First-principles data

Within r²SCAN, Ta2V2CN (P3m1) is found to have a basal-plane ρe-ph at room temperature of 26.13 uOhm cm, a c-axis resistivity due to electron-phonon scattering at room temperature of 20.76 uOhm cm, an electron-phonon coupling strength λ of 0.400 and an electron MFP at room temperature of 6.016 nm.
Within r²SCAN, Hf4AuGaN2 (P-6m2) is found to have a basal-plane ρe-ph at room temperature of 22.77 uOhm cm, a c-axis resistivity due to electron-phonon scattering at room temperature of 84.28 uOhm cm, an electron-phonon coupling strength λ of 0.386 and an electron MFP at room temperature of 6.861 nm.
Within r²SCAN, HfTiZnCu (P4mm) (on the lattice of HfTiAuCu) is found to have a basal-plane ρe-ph at room temperature of 16.98 uOhm cm, a c-axis resistivity due to electron-phonon scattering at room temperature of 78.57 uOhm cm, an electron-phonon coupling strength λ of 0.242 and an electron MFP at room temperature of 8.429 nm.
NiCu2Al intermetallic (P4/mmm) was studied in r²SCAN, where its basal-plane ρe-ph at room temperature equals 6.197 uOhm cm, its c-axis resistivity due to electron-phonon scattering at room temperature equals 9.076 uOhm cm, its electron-phonon coupling strength λ equals 0.230 and its electron MFP at room temperature equals 12.87 nm.
Sr2ZnAl7 intermetallic (P-4m2) was studied in r²SCAN, where its basal-plane ρe-ph at room temperature equals 13.45 uOhm cm, its electron-phonon coupling strength λ equals 0.279 and its electron MFP at room temperature equals 13.64 nm.
ZrNb2N3 (zirconium niobium nitride) (R32) was studied in PBEsol, where its basal-plane ρe-ph at room temperature equals 51.42 uOhm cm, its c-axis resistivity due to electron-phonon scattering at room temperature equals 17.82 uOhm cm, its electron-phonon coupling strength λ equals 0.363 and its electron MFP at room temperature equals 5.812 nm.
Within r²SCAN, L10 VPt is found to have a basal-plane ρe-ph at room temperature of 13.79 uOhm cm, a c-axis resistivity due to electron-phonon scattering at room temperature of 12.12 uOhm cm, an electron-phonon coupling strength λ of 0.365 and an electron MFP at room temperature of 9.015 nm.
SrAgLiSi2 (strontium silver lithium silicide) (I-4m2) was studied in r²SCAN, where its basal-plane ρe-ph at room temperature equals 18.95 uOhm cm, its c-axis resistivity due to electron-phonon scattering at room temperature equals 13.03 uOhm cm, its electron-phonon coupling strength λ equals 0.324 and its electron MFP at room temperature equals 10.23 nm.
Measurements on unstrained Mo (Im-3m) find a resistivity of 5.3 μΩ cm (295 K) and a resistivity of 5.4 μΩ cm (298 K). Measurements on unstrained Mo (bcc, Im-3m) find an electron–phonon coupling constant of 0.41 (by McMillan's formula, from McMillan equation with mu* = 0.13). Within PBEsol, body-centered cubic Mo (+1.6% biaxial strain in the (111) plane) is found to have a basal-plane ρe-ph at room temperature of 5.704 uOhm cm, a c-axis resistivity due to electron-phonon scattering at room temperature of 5.633 uOhm cm, an electron-phonon coupling strength λ of 0.439 and an electron MFP at room temperature of 12.17 nm.
Y2Pt3Si (R-3m) (on the lattice of Y2Rh3Si) was studied in r²SCAN, where its basal-plane ρe-ph at room temperature equals 30.97 uOhm cm, its c-axis resistivity due to electron-phonon scattering at room temperature equals 12.07 uOhm cm, its electron-phonon coupling strength λ equals 0.463 and its electron MFP at room temperature equals 7.022 nm.
TaNbCSn (P-3m1) (on the lattice of VNbCSn) was studied in PBEsol, where its basal-plane ρe-ph at room temperature equals 10.03 uOhm cm, its c-axis resistivity due to electron-phonon scattering at room temperature equals 21.91 uOhm cm, its electron-phonon coupling strength λ equals 0.372 and its electron MFP at room temperature equals 9.372 nm.
CaAgGa3 (I-4m2) was studied in r²SCAN, where its basal-plane ρe-ph at room temperature equals 16.46 uOhm cm, its c-axis resistivity due to electron-phonon scattering at room temperature equals 14.64 uOhm cm, its electron-phonon coupling strength λ equals 0.442 and its electron MFP at room temperature equals 9.328 nm.
WRu2Co intermetallic (P4/mmm) was studied in r²SCAN, where its basal-plane ρe-ph at room temperature equals 11.99 uOhm cm, its c-axis resistivity due to electron-phonon scattering at room temperature equals 15.08 uOhm cm, its electron-phonon coupling strength λ equals 0.398 and its electron MFP at room temperature equals 7.340 nm.
Within PBEsol, MoAlSi (P3212) (on the lattice of TaAlSi) is found to have a basal-plane ρe-ph at room temperature of 84.74 uOhm cm, a c-axis resistivity due to electron-phonon scattering at room temperature of 37.07 uOhm cm, an electron-phonon coupling strength λ of 0.419 and an electron MFP at room temperature of 3.637 nm.
HfIr2Zn intermetallic (P4/mmm) was studied in r²SCAN, where its basal-plane ρe-ph at room temperature equals 12.49 uOhm cm, its c-axis resistivity due to electron-phonon scattering at room temperature equals 7.876 uOhm cm, its electron-phonon coupling strength λ equals 0.120 and its electron MFP at room temperature equals 26.92 nm.
Within r²SCAN, YCu2Ga3 intermetallic (P6/mmm) is found to have a basal-plane ρe-ph at room temperature of 17.13 uOhm cm, a c-axis resistivity due to electron-phonon scattering at room temperature of 15.32 uOhm cm, an electron-phonon coupling strength λ of 0.371 and an electron MFP at room temperature of 10.11 nm.